Simulation summary

When Lu-doped m-ZrO₂ (P21/c), 6.25 cat% Lu, with 1.56% compensating O vacancies (on a (111) polar-phase template at +2% epitaxial strain, in its own energetically favored orientation, one Zr₃₀Lu₂O₆₃ quasirandom configuration) is calculated with HSE06 on r2SCAN+rVV10 geometries (remark: not checked against measurements), the energy relative to the polar Pca21 film is -9.6 meV per formula unit.
We ran HSE06 on r2SCAN+rVV10 geometries on HfO₂ + 6.25 at.% Lu (cation basis), orthorhombic Pbca, antipolar, with 1.56% of O sites empty to balance the dopant charge (on a (111) polar-phase template at -2% epitaxial strain, in its own energetically favored orientation, one Hf₃₀Lu₂O₆₃ quasirandom configuration) (remark: not checked against measurements) and found that its energy relative to the polar Pca21 film is -11.2 meV per formula unit.
When Mg-doped m-Hf₀.₅Zr₀.₅O₂ (P21/c), 6.25 cat% Mg, with 3.12% compensating O vacancies (on a (111) polar-phase template at +2% epitaxial strain, in its own energetically favored orientation, one Hf₁₅Zr₁₅Mg₂O₆₂ quasirandom configuration) is calculated with DFT-LDA (remark: not checked against measurements), the energy relative to the polar Pca21 film is 1.3 meV per formula unit.
We ran r²SCAN on orthorhombic (oIII, Pca2_1) Hf₀.₅Zr₀.₅O₂ with 1.56% of its oxygen sites left vacant without charge compensation (on a (111) polar-phase template at +2% epitaxial strain, in its own energetically favored orientation, one Hf₁₆Zr₁₆O₆₃ quasirandom configuration) (remark: not checked against measurements) and found that its energy relative to the polar Pca21 film is 0.0 meV per formula unit.
When Sc-doped m-Hf₀.₅Zr₀.₅O₂ (P21/c), 12.5 cat% Sc, with 3.12% compensating O vacancies (on a (111) polar-phase template at +2% epitaxial strain, in its own energetically favored orientation, one Hf₁₄Zr₁₄Sc₄O₆₂ quasirandom configuration) is calculated with GGA-PBEsol (remark: not checked against measurements; the polar phase is strongly distorted), the energy relative to the polar Pca21 film is 0.4 meV per formula unit.
We ran r²SCAN on antipolar orthorhombic (Pbca) ZrO2 with Ti on 12.5% of the cation sites (clamped to the polar phase's (001) plane at -2% biaxial strain, in its own lowest orientation, one quasi-random Zr28Ti4O64 cell) (remark: not checked against measurements) and found that its energy relative to the polar Pca21 film is -9.2 meV per formula unit.